Computed values

At the DFT (r2SCAN) level, Pt5Hg2AlSi7 [R3m] shows a net spin moment of 0.00 μB/atom. At the DFT (r2SCAN) level, calcite-type AlBO3 [R-3c] shows a net spin moment of 0.00 μB/atom. According to DFT (r2SCAN), triclinic AlCrVO7 [P-1] has a net spin moment of 0.00 μB/atom. According to DFT (r2SCAN), trigonal lutetium oxysulphide (Lu2O2S) [P-3m1] has a net spin moment of 0.00 μB/atom. According to DFT (r2SCAN), tetragonal Ta4HgBi2 [I4/mmm] has a net spin moment of 0.00 μB/atom. According to r²SCAN+rVV10, orthorhombic Tl2TiO3 [Pnma] has a net spin moment of 0.00 μB/atom. According to DFT (r2SCAN), rhombohedral TiTa6Fe6 [R-3m] has a net spin moment of 0.00 μB/atom. According to r²SCAN+rVV10, tetragonal Rb6Mg5Br2Cl14 [I4mm] has a net spin moment of 0.00 μB/atom. According to DFT (r2SCAN), SrScHf2N4 [Imma] has a net spin moment of 0.00 μB/atom. At the r²SCAN+U level, orthorhombic LiMnVO4 [Cmcm] shows a net spin moment of 0.00 μB/atom. At the DFT (r2SCAN) level, Ba3Hf5O13 [Pmma] shows a net spin moment of 0.00 μB/atom. According to r²SCAN+rVV10, monoclinic vanadium antimonate (VSbO4) [C2/c] has a net spin moment of 0.00 μB/atom. At the hybrid DFT (HSE06) level, trigonal MgNi2Si2 [P-3m1] shows a net spin moment of 0.00 μB/atom. At the r²SCAN+rVV10 level, cubic Ra3BiI3 [Pm-3m] shows a net spin moment of 0.00 μB/atom. According to r²SCAN0, stishovite (SiO2) [P42/mnm] has a net spin moment of 0.00 μB/atom. At the r²SCAN+rVV10 level, trigonal Mg5Zn2As2Te4 [P-3m1] shows a net spin moment of 0.00 μB/atom.